Computed values

MS-PBEl predicts that NiTaSi (#166) (remark: doubtful: it includes the strain energy of another functional's geometry) has a ΔE_f of -0.1 eV per atom.
HSE predicts that Ag7Au3 (#12) (remark: doubtful: it includes the strain energy of another functional's geometry) has a ΔE_f of 0.0 eV per atom.
GGA-PBEsol predicts that La2AsTe (#123) has a ΔE_f of -1.6 eV per atom.
GGA-PBEsol gives SnMgLi2S4 (#7) a ΔE_f of -1.1 eV per atom.
HSE gives SnZrO4 (#51) a ΔE_f of -2.6 eV per atom.
DFT-LDA gives AlMg2NaS4 (#121) (remark: doubtful: it includes the strain energy of another functional's geometry) a ΔE_f of -1.4 eV per atom.
r2SCAN-L gives TiHf3Se8 (P2/m) (remark: doubtful: it includes the strain energy of another functional's geometry) a ΔE_f of -1.4 eV per atom.
HSE gives W2Nb4C5 (#5) a ΔE_f of -0.5 eV per atom.
DFT-LDA gives Ga3InTe2Se2 (#8) (remark: doubtful: it includes the strain energy of another functional's geometry) a ΔE_f of -0.4 eV per atom.
vdW-DF-C09 predicts that W3MoO12 (#8) (remark: doubtful: it includes the strain energy of another functional's geometry) has a ΔE_f of -2.2 eV per atom.
r²SCAN predicts that stannite-type HgCu2GeTe4 has a ΔE_f of -0.2 eV per atom.
MACE-MPA-0 (machine-learned potential) gives Al3Ni2V (#123) a ΔE_f of -0.5 eV per atom.